{"compound": "cobalt silicide Co₅Si", "space_group": "Pmmn", "system": "(010) facet, top layer 2 Co, then 2 Co", "method": "DFT (r2SCAN)", "work function [eV]": 4.59}
{"compound": "intermetallic Tb₄PtGa₁₂ (100)", "space_group": "Im3̄m", "system": "top layer a half-occupied layer of Ga, then PtGa₈", "method": "DFT (r2SCAN)", "work function [eV]": 4.31}
{"compound": "CeCr₂Si₂C (100)", "space_group": "P4/mmm", "system": "top layer CrSi₂, then CeCrC", "method": "DFT (r2SCAN)", "work function [eV]": 5.06}
{"compound": "strontium manganese rhodium germanide SrMnRhGe₂", "space_group": "I4̄m2", "system": "(101) facet, top layer Sr, then Rh and Ge", "method": "DFT (r2SCAN)", "work function [eV]": 2.17}
{"compound": "intermetallic Ba₃Ga₂Al₃ (101̄1)", "space_group": "P6₃/mmc", "system": "top layer a half-occupied layer of Ba, then Ba and Al", "method": "DFT (r2SCAN)", "work function [eV]": 2.30}
{"compound": "vanadium cobalt antimonide V₄Co₅Sb₅", "space_group": "I4̄", "system": "(312) facet, top layer CoSb, then V₄Co₃Sb₄", "method": "DFT (r2SCAN)", "work function [eV]": 4.44}
{"compound": "tantalum nickel germanide TaNiGe", "space_group": "Pnma", "system": "(100) facet, top layer Ta, then Ni", "method": "DFT (r2SCAN)", "work function [eV]": 4.18}
{"compound": "titanium aluminum oxide Ti₃AlO", "space_group": "Cmcm", "system": "(130) facet, top layer Al, then 3 Ti", "method": "DFT (r2SCAN)", "work function [eV]": 3.91}
{"compound": "intermetallic Hf₂Hg (101)", "space_group": "I4/mmm", "system": "top layer a half-occupied layer of Hg, then Hf", "method": "DFT (r2SCAN)", "work function [eV]": 3.91}
{"compound": "rock-salt AmSb (110)", "system": "top layer AmSb, then AmSb", "method": "r²SCAN+rVV10", "work function [eV]": 3.78}
{"compound": "silver gold sulfide AgAuS₄", "space_group": "P2/c", "system": "(102) facet, top layer 2 S, then AgAu", "method": "DFT (r2SCAN)", "work function [eV]": 5.63}
{"compound": "calcium ruthenium germanide CaRu₂Ge₂", "space_group": "I4/mmm", "system": "(101) facet, top layer a half-occupied layer of Ca, then Ru", "method": "DFT (r2SCAN)", "work function [eV]": 3.70}